First-principles data

Calculations on FrCsAt2 (space group P4/mmm) with DFT (PBEsol) yield an orientationally averaged electronic relative permittivity ε_r,∞ of 3.969, a polarization-averaged long-wavelength refractive index of 1.992 and a n_e − n_o of 0.000. With GAM, we obtain for Pd3PtPb4 intermetallic (space group Pm) (remark: doubtful: it includes the strain energy of another functional's geometry) an enthalpy of formation of 0.0 eV/atom.